Computed values

Ag substituting for Ni in Hf2TiNi4Si4 [Immm] (1 in 12) was studied in optB88-vdW, where its density of states within about 0.4 eV of the Fermi energy equals 0.446 states/eV per atom.
C substituting for N (site 2 of 2) in Ti4ZnN3 [P63/mmc] (16.7% C) was studied in N12, where its density of states within about 0.4 eV of the Fermi energy equals 0.530 states/eV per atom.
Within GGA-PBEsol, Mo5B3 [#69] is found to have a density of states within about 0.4 eV of the Fermi energy of 0.514 states/eV per atom.
Hf2Pd2Te7Cl [#164] (mid pair) was studied in r2SCAN+rVV10+SOC, where its density of states within about 0.4 eV of the Fermi energy equals 0.500 states/eV per atom.
Ti3TaMo8 [#71] was studied in HSE, where its density of states within about 0.4 eV of the Fermi energy equals 0.580 states/eV per atom.
Tin at the aluminum position in Co3Al3Si4 [#229] (1 out of 12) was studied in optB86b-vdW, where its density of states within about 0.4 eV of the Fermi energy equals 0.293 states/eV per atom.
Within GGA-PBEsol, a neutral aluminum vacancy in YbAl2 [#227] (24-atom supercell) (remark: doubtful: the average over energy may be far from the value at the Fermi level itself, and can even change the other way) is found to have a density of states within about 0.4 eV of the Fermi energy of 3.145 states/eV per atom.
A neutral ruthenium vacancy (next to 2 Co, 4 Ge, 4 Ru and 4 Si) in Ru3Co3Ge2Si4 [#38] (36-atom supercell) was studied in r²SCAN, where its density of states within about 0.4 eV of the Fermi energy equals 0.314 states/eV per atom, its spin polarization P close to the Fermi level equals 31.41 %, its total spin magnetic moment of the cell equals 7.962 μ_B and its maximum atom-resolved spin moment equals 1.112 μ_B.
Within r²SCAN, bismuth at the tin position in La4Ag3Sn [#139] (1 out of 4) is found to have a density of states within about 0.4 eV of the Fermi energy of 0.972 states/eV per atom.
Within MS-PBEl, Zr2Si [#140] is found to have a density of states within about 0.4 eV of the Fermi energy of 0.570 states/eV per atom.
Within HSE, germanium at the silicon position (next to 1 Ni, 1 Si and 7 Zr) in Zr3NiSi3 [#12] (16.7% Ge substitution) is found to have a density of states within about 0.4 eV of the Fermi energy of 0.353 states/eV per atom.
Within BLYP, a neutral oxygen vacancy in BaSr2InO [#123] (30-atom supercell) is found to have a density of states within about 0.4 eV of the Fermi energy of 0.721 states/eV per atom.
A neutral yttrium vacancy (13-fold site) in Y6RhIn2 [#189] (27-atom supercell) was studied in v2-sregTM, where its density of states within about 0.4 eV of the Fermi energy equals 1.266 states/eV per atom.
NaBa2Ta3O9 [#164] was studied in r²SCAN, where its density of states within about 0.4 eV of the Fermi energy equals 0.196 states/eV per atom.
Within r²SCAN, Co2HfGe2 [#69] is found to have a density of states within about 0.4 eV of the Fermi energy of 0.590 states/eV per atom.
Molybdenum at the vanadium position in NiVO4 [#74] (1 out of 6) was studied in GGA-PBEsol (remark: doubtful: the moment doesn't fit the electron count, so bands are partly filled on this k-mesh), where its density of states within about 0.4 eV of the Fermi energy equals 0.449 states/eV per atom, its spin polarization P close to the Fermi level equals 7.80 %, its total spin magnetic moment of the cell equals 3.277 μ_B and its maximum atom-resolved spin moment equals 0.770 μ_B.
Within LDA, Pt7Ge [Fm-3m] is found to have a density of states within about 0.4 eV of the Fermi energy of 0.968 states/eV per atom.
Within GGA-PBEsol, WC-type MoN [P-6m2] is found to have a density of states within about 0.4 eV of the Fermi energy of 0.551 states/eV per atom.
Within v2-sregTM, Mo3Si4 [#139] is found to have a density of states within about 0.4 eV of the Fermi energy of 0.262 states/eV per atom.
Within GGA-PBEsol, a neutral antimony vacancy (next to 2 Al and 4 Ga) in ordered Ga0.5Al0.5As0.5Sb0.5 [#25] (24-atom supercell) is found to have a density of states within about 0.4 eV of the Fermi energy of 0.415 states/eV per atom.
Within HSE, Sn3Ge4 [#1] is found to have a density of states within about 0.4 eV of the Fermi energy of 0.043 states/eV per atom.
O substituting for C in Nb8CN4 [P4/mmm] (1 in 4) was studied in GGA-PBEsol, where its density of states within about 0.4 eV of the Fermi energy equals 0.588 states/eV per atom.
Within GGA-PBEsol, Nb5Ru [#123] is found to have a density of states within about 0.4 eV of the Fermi energy of 0.817 states/eV per atom.
Within GGA-PBEsol, neutral gallium on the silver site in BaAgGa3 [#107] (25-atom supercell) is found to have a density of states within about 0.4 eV of the Fermi energy of 0.418 states/eV per atom.